Simulation summary

## rhombohedral MgSnB2O6 (R-3), Mössbauer hyperfine parameters of 119Sn
DFT (r2SCAN) results
isomer shift against CaSnO3 or SnO2 (Sn): 0.02 mm/s
quadrupole splitting (Sn): 0.21 mm/s
field gradient Vzz (Sn): -2.57 ×10²¹ V/m²
field gradient's asymmetry (Sn): 0.00

## RbScSnBr6 (P312), 119Sn Mössbauer spectrum
r²SCAN+rVV10 results
isomer shift against CaSnO3 or SnO2 (Sn): 4.20 mm/s
quadrupole splitting (Sn): -0.10 mm/s
field gradient Vzz (Sn): 1.16 ×10²¹ V/m²
field gradient's asymmetry (Sn): 0.00

## C8H24Cl2S2Sb2Sn (P21/c), 119Sn Mössbauer spectrum
r²SCAN+rVV10 results
isomer shift against CaSnO3 or SnO2 (Sn): 1.56 mm/s
quadrupole splitting (Sn): 4.17 mm/s
field gradient Vzz (Sn): -50.1 ×10²¹ V/m²
field gradient's asymmetry (Sn): 0.15

## monoclinic SnCr5S8 (Cm), Mössbauer hyperfine parameters of 119Sn
DFT (r2SCAN) results
isomer shift against CaSnO3 or SnO2 (Sn): 3.59 mm/s
quadrupole splitting (Sn): 2.03 mm/s
field gradient Vzz (Sn): -22.7 ×10²¹ V/m²
field gradient's asymmetry (Sn): 0.71

## CrSnS3 (P21/m), 119Sn Mössbauer spectrum
r²SCAN+rVV10 results
isomer shift against CaSnO3 or SnO2 (Sn): 2.39 mm/s
quadrupole splitting (Sn): 0.51 mm/s
field gradient Vzz (Sn): -5.80 ×10²¹ V/m²
field gradient's asymmetry (Sn): 0.60

## triclinic SnZnP2O7 (P-1), Mössbauer hyperfine parameters of 119Sn
DFT (r2SCAN) results
isomer shift against CaSnO3 or SnO2 (Sn): 3.76 mm/s
quadrupole splitting (Sn): 1.96 mm/s
field gradient Vzz (Sn): -20.7 ×10²¹ V/m²
field gradient's asymmetry (Sn): 0.95

## hexagonal SnAg5Mg3 (P63/mcm), Mössbauer hyperfine parameters of 119Sn
DFT (r2SCAN) results
isomer shift against CaSnO3 or SnO2 (Sn): 2.22 mm/s

## tetragonal Sn2ZnSc2 (P4/mbm), Mössbauer hyperfine parameters of 119Sn
DFT (r2SCAN) results
isomer shift against CaSnO3 or SnO2 (Sn): 1.86 mm/s
quadrupole splitting (Sn): 1.43 mm/s
field gradient Vzz (Sn): -16.9 ×10²¹ V/m²
field gradient's asymmetry (Sn): 0.33

## monoclinic IrSnTe4 (C2/m), Mössbauer hyperfine parameters of 119Sn
r²SCAN+rVV10 results
isomer shift against CaSnO3 or SnO2 (Sn): 2.10 mm/s
quadrupole splitting (Sn): 0.59 mm/s
field gradient Vzz (Sn): -6.27 ×10²¹ V/m²
field gradient's asymmetry (Sn): 0.90

## orthorhombic Sn2Sr5P6 (Pbam), Mössbauer hyperfine parameters of 119Sn
r²SCAN+rVV10 results
isomer shift against CaSnO3 or SnO2 (Sn): 1.58 mm/s
quadrupole splitting (Sn): 0.62 mm/s
field gradient Vzz (Sn): -7.36 ×10²¹ V/m²
field gradient's asymmetry (Sn): 0.23

## YAg2Sn2 (I4/mmm), 119Sn Mössbauer spectrum
DFT (r2SCAN) results
isomer shift against CaSnO3 or SnO2 (Sn): 1.74 mm/s
quadrupole splitting (Sn): -0.73 mm/s
field gradient Vzz (Sn): 8.87 ×10²¹ V/m²
field gradient's asymmetry (Sn): 0.00

## monoclinic SnAs4S7 (P21/m), Mössbauer hyperfine parameters of 119Sn
r²SCAN+rVV10 results
isomer shift against CaSnO3 or SnO2 (Sn): 3.47 mm/s
quadrupole splitting (Sn): 0.61 mm/s
field gradient Vzz (Sn): -7.37 ×10²¹ V/m²
field gradient's asymmetry (Sn): 0.03

## orthorhombic SnAg3Te4 (Pmn21), Mössbauer hyperfine parameters of 119Sn
r²SCAN+rVV10 results
isomer shift against CaSnO3 or SnO2 (Sn): 1.96 mm/s
quadrupole splitting (Sn): -0.03 mm/s
field gradient Vzz (Sn): 0.37 ×10²¹ V/m²
field gradient's asymmetry (Sn): 0.91

## monoclinic Sn2Ti6ON (C2/m), Mössbauer hyperfine parameters of 119Sn
DFT (r2SCAN) results
isomer shift against CaSnO3 or SnO2 (Sn): 1.58 mm/s
quadrupole splitting (Sn): -0.58 mm/s
field gradient Vzz (Sn): 7.04 ×10²¹ V/m²
field gradient's asymmetry (Sn): 0.03

## monoclinic SnTlIF2 (P21/m), Mössbauer hyperfine parameters of 119Sn
r²SCAN+rVV10 results
isomer shift against CaSnO3 or SnO2 (Sn): 3.59 mm/s
quadrupole splitting (Sn): 2.02 mm/s
field gradient Vzz (Sn): -24.0 ×10²¹ V/m²
field gradient's asymmetry (Sn): 0.29

## rhombohedral SnFeNi2O6 (R3), Mössbauer hyperfine parameters of 119Sn
DFT (r2SCAN) results
isomer shift against CaSnO3 or SnO2 (Sn): 0.30 mm/s
quadrupole splitting (Sn): -0.39 mm/s
field gradient Vzz (Sn): 4.75 ×10²¹ V/m²
field gradient's asymmetry (Sn): 0.00

## orthorhombic SnRh6Nb5 (Cmmm), Mössbauer hyperfine parameters of 119Sn
DFT (r2SCAN) results
isomer shift against CaSnO3 or SnO2 (Sn): 1.45 mm/s
quadrupole splitting (Sn): -0.56 mm/s
field gradient Vzz (Sn): 6.67 ×10²¹ V/m²
field gradient's asymmetry (Sn): 0.23

## tetragonal Sn2ZnBeAs4 (I-42m), Mössbauer hyperfine parameters of 119Sn
DFT (r2SCAN) results
isomer shift against CaSnO3 or SnO2 (Sn): 1.80 mm/s
quadrupole splitting (Sn): 0.16 mm/s
field gradient Vzz (Sn): -1.92 ×10²¹ V/m²
field gradient's asymmetry (Sn): 0.00

## monoclinic SnPt2Pd6 (C2/m), Mössbauer hyperfine parameters of 119Sn
DFT (r2SCAN) results
isomer shift against CaSnO3 or SnO2 (Sn): 1.30 mm/s
quadrupole splitting (Sn): 0.12 mm/s
field gradient Vzz (Sn): -1.36 ×10²¹ V/m²
field gradient's asymmetry (Sn): 0.72

## Ti6Sn2O (I4/mmm), 119Sn Mössbauer spectrum
DFT (r2SCAN) results
isomer shift against CaSnO3 or SnO2 (Sn): 1.48 mm/s
quadrupole splitting (Sn): -0.09 mm/s
field gradient Vzz (Sn): 1.10 ×10²¹ V/m²
field gradient's asymmetry (Sn): 0.00

## Ni2MnSnO6 (R3), 119Sn Mössbauer spectrum
DFT (r2SCAN) results
isomer shift against CaSnO3 or SnO2 (Sn): 0.26 mm/s
quadrupole splitting (Sn): -0.20 mm/s
field gradient Vzz (Sn): 2.37 ×10²¹ V/m²
field gradient's asymmetry (Sn): 0.00

## hexagonal SnPt2Ca (P63/mmc), Mössbauer hyperfine parameters of 119Sn
DFT (r2SCAN) results
isomer shift against CaSnO3 or SnO2 (Sn): 1.60 mm/s
quadrupole splitting (Sn): -1.25 mm/s
field gradient Vzz (Sn): 15.1 ×10²¹ V/m²
field gradient's asymmetry (Sn): 0.00

## monoclinic SnAgBr3 (P21/m), Mössbauer hyperfine parameters of 119Sn
r²SCAN+rVV10 results
isomer shift against CaSnO3 or SnO2 (Sn): 3.94 mm/s
quadrupole splitting (Sn): 0.64 mm/s
field gradient Vzz (Sn): -7.56 ×10²¹ V/m²
field gradient's asymmetry (Sn): 0.30

## orthorhombic SnPdCu2 (Pmmn), Mössbauer hyperfine parameters of 119Sn
DFT (r2SCAN) results
isomer shift against CaSnO3 or SnO2 (Sn): 1.54 mm/s
quadrupole splitting (Sn): -0.32 mm/s
field gradient Vzz (Sn): 3.72 ×10²¹ V/m²
field gradient's asymmetry (Sn): 0.57

## orthorhombic SnPd2La (Pnma), Mössbauer hyperfine parameters of 119Sn
DFT (r2SCAN) results
isomer shift against CaSnO3 or SnO2 (Sn): 1.62 mm/s
quadrupole splitting (Sn): -0.93 mm/s
field gradient Vzz (Sn): 10.8 ×10²¹ V/m²
field gradient's asymmetry (Sn): 0.46

## ZrRhCuSn (F-43m), 119Sn Mössbauer spectrum
DFT (r2SCAN) results
isomer shift against CaSnO3 or SnO2 (Sn): 1.26 mm/s
quadrupole splitting (Sn): 0.00 mm/s

## monoclinic VSn2NaBr8 (P2/m), Mössbauer hyperfine parameters of 119Sn
r²SCAN+rVV10 results
isomer shift against CaSnO3 or SnO2 (Sn): 4.05 mm/s
quadrupole splitting (Sn): 0.33 mm/s
field gradient Vzz (Sn): -3.91 ×10²¹ V/m²
field gradient's asymmetry (Sn): 0.27

## monoclinic SnY5S5 (C2/m), Mössbauer hyperfine parameters of 119Sn
r²SCAN+rVV10 results
isomer shift against CaSnO3 or SnO2 (Sn): 1.97 mm/s
quadrupole splitting (Sn): -0.18 mm/s
field gradient Vzz (Sn): 1.92 ×10²¹ V/m²
field gradient's asymmetry (Sn): 0.84

## monoclinic Sn2In2Sr3 (C2/m), Mössbauer hyperfine parameters of 119Sn
DFT (r2SCAN) results
isomer shift against CaSnO3 or SnO2 (Sn): 2.05 mm/s
quadrupole splitting (Sn): -1.38 mm/s
field gradient Vzz (Sn): 15.4 ×10²¹ V/m²
field gradient's asymmetry (Sn): 0.68

## trigonal SnIn3Cu8 (P3m1), Mössbauer hyperfine parameters of 119Sn
DFT (r2SCAN) results
isomer shift against CaSnO3 or SnO2 (Sn): 2.09 mm/s

## tetragonal SnRh4Sr2Ge3 (P-4m2), Mössbauer hyperfine parameters of 119Sn
DFT (r2SCAN) results
isomer shift against CaSnO3 or SnO2 (Sn): 1.75 mm/s
quadrupole splitting (Sn): 1.13 mm/s
field gradient Vzz (Sn): -13.6 ×10²¹ V/m²
field gradient's asymmetry (Sn): 0.00

## tetragonal Sn2ZnAgBa (I-4m2), Mössbauer hyperfine parameters of 119Sn
DFT (r2SCAN) results
isomer shift against CaSnO3 or SnO2 (Sn): 1.97 mm/s
quadrupole splitting (Sn): -0.75 mm/s
field gradient Vzz (Sn): 8.76 ×10²¹ V/m²
field gradient's asymmetry (Sn): 0.47